We ran r2SCAN meta-GGA on L11 PtCu (R-3m) (-1% biaxial strain in the (0001) plane) and found that its lattice constant a is 2.697 Å, its lattice constant c is 12.86 Å, its density is 15.91 g/cm³, its mean distance to the nearest neighbour is 2.649 Å, its shortest distance from Cu to its first shell of neighbours is 2.649 Å and its longest distance from Cu to its first shell of neighbours is 2.697 Å. Measurements on unstrained PtCu (hongshiite, R-3m) find a density of 15.63 g/cm³. Measurements on unstrained PtCu (L1_1 (rhombohedral, ordered), R-3m) find a = 2.7, c = 12.9 Å.